Computed values

unsupported 8-cation-layer (101) slab cleaved from ferroelectric o-HfO2 (Pca21), polar axis c, with 3 HCl taken up on each face per 36 Å² cell, faces named by its polarization as cut
functional: r2SCAN+rVV10
remark: not checked against measurements; the film left that phase as it relaxed, and what it became depends on the search
average cation–OH bond length for 2-fold coordinated OH on the positive polar surface: 2.16 Å
average Bader charge of OH coordinated to 2 cations on the positively polarized surface: -0.70 e
⟨d(M–H2O)⟩ for H2O bound to 1 cation on the P+ face: 2.22 Å
mean q_Bader of H2O bound to 1 cation (P+ surface): 0.01 e

unsupported 8-cation-layer (001) slab cleaved from ferroelectric o-Hf0.5Zr0.5O2 (Pca21), polar axis c, Hf and Zr in alternate planes, with 2 H2O taken up on each face and 1 × (H⁺ taken off on the positive face and H⁺ added on the negative face) per 26 Å² cell
functional: r2SCAN+rVV10
remark: not checked against measurements
mean metal–OH distance for OH bonded to 2 metal atoms at the negative polar face: 2.19 Å
Bader charge averaged over OH species bonded to 2 cations at the surface with negative bound charge: -0.69 e
mean M–(μ_1-H2O) distance on the P− side: 2.28 Å
average net Bader charge of 1-fold cation-coordinated H2O at the negative polar surface: -0.02 e